* gas-phase dissociative electron attachment e⁻ + MoO2MeCl → MoO2Cl⁻ + CH3: PBE0-D3(BJ)//ωB97X-D3(BJ) (remark: not checked against measurements; a ground state's spin is unsure) thermochemical threshold at 0 K 0.47 eV
* electron-induced heterolytic cleavage SnCl3(O2CH) → SnCl2(O2CH)⁺ + Cl⁻ in the gas phase: B2GP-PLYP-D3(BJ)//ωB97X-D3(BJ) (remark: not checked against measurements) thermochemical threshold at 0 K 7.88 eV
* gas-phase dissociative ionization e⁻ + ZnMe2(NMe3) → ZnMe2⁺ + NMe3 + 2 e⁻: r2SCAN-D4//ωB97X-D3(BJ) (remark: not checked against measurements) thermochemical threshold at 0 K 9.15 eV
* dissociative electron capture by gaseous HfCl2(NH2)2 to give HfCl(NH2)2⁻ and atomic chlorine: ωB97M-V//ωB97X-D3(BJ) (remark: not checked against measurements) thermochemical threshold at 0 K 4.86 eV